Calculated properties

The ligand transfer F* + Ga(NMe2)3 → NMe2* + GaF(NMe2)2, which hands NMe2 to a top Al atom (originally bonded to 4 F and 2 O) on amorphous AlOF (1.39 nm² cell) was studied in ωB97M-V//r²SCAN+rVV10 (remark: not checked against measurements; one site of one small amorphous model; the starting site has a lower form), where its adsorption energy of the reactant in the initial state, negative when bound equals -3.53 eV, its E_rxn, isolated reactants to isolated products equals -0.04 eV, its reaction energy before product desorption, relative to the separated reactants equals -2.15 eV and its desorption energy (E_des) of the gas-phase product equals 2.11 eV.
Within PBEsol on HSE06 geometries, the C_Si-Hf_Si complex in β-Si3N4 [P63/m] (charge +1, spin 1/2, about C1 symmetry, nucleus: Si with 4 N at 1.73 Å, 1.73 Å from the atom with the most spin) is found to have a net spin within the atom's Voronoi cell of 0.009 electrons.
He_i diffusion in Ti5Si3 [P63/mcm] (highest saddle point on the [001] migration path, He adjacent to 6 Ti) was studied in DFT-r2SCAN, where its lower local-mode energy ħω_⊥ of helium transverse to the path (frozen host) equals 18 meV and its ħω of He (stiffer of two modes perpendicular to the path, fixed host) equals 29 meV.
the aqueous conversion of [WCl2(OH)4]²⁻ (octahedral, triplet) to [WOCl2(OH)2]²⁻ (trigonal bipyramidal, singlet) (balanced by liquid water) was studied in ωB97M-V/SMD//B3LYP-D4 with no outer waters (remark: not checked against measurements), where its standard free energy change ΔG° at 25 °C equals 40.3 kJ/mol.
An Au_Si center in Mo3Si [Pm-3n] (element-rich limits at μi = μi(pure element) or where a vacancy formation energy reaches zero, other compounds neglected) was studied in DFT-r2SCAN (remark: not checked against measurements), where its dissolution energy of Au from bulk Au (Mo-rich) equals 0.66 eV and its dissolution energy of Au from bulk Au (Si-rich) equals 1.99 eV.
Within DD-PBE0 on HSE06 geometries, Re on Si's site in zinc-blende SiGe [F-43m] (an ordered alloy, charge +1, spin 1, about Td symmetry, nucleus: Si with 4 Ge at 2.40 to 2.41 Å, 3.96 Å from the atom with the most spin, mean of 12 alike) is found to have a net spin within the atom's Voronoi cell of 0.023 electrons.
SiH4 on Si-terminated MnP-type RhSi(011) (cell axes b < a < c) pre-covered with 12.6 Si/nm² (slab area 1.58 × 10⁻¹⁴ cm² per cell) was studied in RPBE//rev-vdW-DF2 (remark: the same calculation in rev-vdW-DF2 missed its lab check on clean surfaces; the search may have missed a lower arrangement of the layer), where its adsorbate binding energy (negative = attractive) equals 0.13 eV.
Within optB88-vdW//rev-vdW-DF2, the reaction Co(CO)(NO)* → Co(NO)* + CO* on Al/Co-terminated CoAl(110) precovered with 11.0 O per nm² (slab area 0.91 × 10⁻¹⁴ cm² per cell) (remark: the same calculation in rev-vdW-DF2 missed its lab check on clean surfaces' barriers; the surface itself rearranges; the layer rearranges into a higher form than its reference, and a lower one may exist; the program warned about an electronic state) is found to have an ETS − E(separately adsorbed products) of 0.99 eV.